Simulation summary

When 3R-silver ferrite is calculated with HSE06 hybrid DFT, the total magnetic moment per atom is 0.00 μB/atom. We ran r2SCAN meta-GGA on the titanium vanadium nickel silicide TiVNi<sub>2</sub>Si<sub>2</sub> (P2<sub>1</sub>/m) and found that its total magnetic moment per atom is 0.00 μB/atom. We ran r2SCAN+rVV10 on ArNiF<sub>4</sub> (P-1) and found that its total magnetic moment per atom is 0.17 μB/atom. We ran r2SCAN meta-GGA on ScRu2Pd2Al3 (P-4m2) and found that its total magnetic moment per atom is 0.00 μB/atom. We ran r2SCAN meta-GGA on the lithium vanadium oxide LiV<sub>4</sub>O<sub>5</sub> (P-1) and found that its total magnetic moment per atom is 0.01 μB/atom. When Ba2OIBr (Ima2) is calculated with r2SCAN+rVV10, the total magnetic moment per atom is 0.00 μB/atom. When Rb2LiGaF6 (Fm-3m) is calculated with DFT (PBE), the total magnetic moment per atom is 0.00 μB/atom. When LaPtSb (P63mc) is calculated with HSE06 hybrid DFT, the total magnetic moment per atom is 0.00 μB/atom. We ran r2SCAN+rVV10 on the cesium calcium hydride Cs<sub>2</sub>CaH<sub>4</sub> (I4/mmm) and found that its total magnetic moment per atom is 0.00 μB/atom. When β-BaV<sub>2</sub>(P<sub>2</sub>O<sub>7</sub>)<sub>2</sub> is calculated with r2SCAN+U (remark: the magnetic order is undecided), the total magnetic moment per atom is 0.19 μB/atom. We ran r2SCAN+rVV10 on the cesium cobalt tin oxide CsCoSnO<sub>4</sub> (Pmmn) and found that its total magnetic moment per atom is 0.00 μB/atom. When HfNiBC (Cmcm) is calculated with r2SCAN meta-GGA (remark: the magnetic order is undecided), the total magnetic moment per atom is 0.09 μB/atom. We ran r2SCAN meta-GGA on Cs2KSb (F-43m) and found that its total magnetic moment per atom is 0.00 μB/atom. When Zr<sub>2</sub>TcCo intermetallic (Fm-3m) is calculated with r2SCAN meta-GGA, the total magnetic moment per atom is 0.00 μB/atom. When La3Co2Sn7 (Cmmm) is calculated with DFT (PBE), the total magnetic moment per atom is 0.00 μB/atom. When lithium orthotantalate (Li<sub>3</sub>TaO<sub>4</sub>) (Pmn2<sub>1</sub>) is calculated with DFT (PBE), the total magnetic moment per atom is 0.00 μB/atom.